Computed values

Calculations on Ta$_3$MnFe$_8$ in R3m with DFT-r2SCAN yield an average partial charge on tantalum by Bader partitioning of 0.90 e, an average partial charge on manganese by Bader partitioning of 0.39 e and an average partial charge on iron by Bader partitioning of -0.39 e. With DFT-r2SCAN, we obtain for MgCu4Zn8 in I4/mmm a 400–700 nm absorption cross section per volume of a sphere in water in the small-particle limit of 10 μm²/μm³ and a 700–1350 nm absorption cross section per volume of a sphere in water in the small-particle limit of 2.0 μm²/μm³.